r²SCAN gives Pt_Ti in a-Ru50Ti50 (sample mean, one value per site) (remark: this method missed its lab check; a learned potential made the glass; only 1 site gave a value; sites were chosen for an easy hop of the host's atom) a Q − Q_self for the vacancy hop, with Ti as the self-diffusing atom (barrier difference less binding) of 0.02 eV.

r²SCAN gives Ge_Ti in a-TiB2 (sample mean, one value per site) (remark: not checked against measurements; a learned potential made the glass; some hops end in hardly any well; other atoms move most in some hops; some hops differ from the host atom's; sites were chosen for an easy hop of the host's atom) a Q − Q_self for the vacancy hop, with Ti as the self-diffusing atom (barrier difference less binding) of -0.90 eV.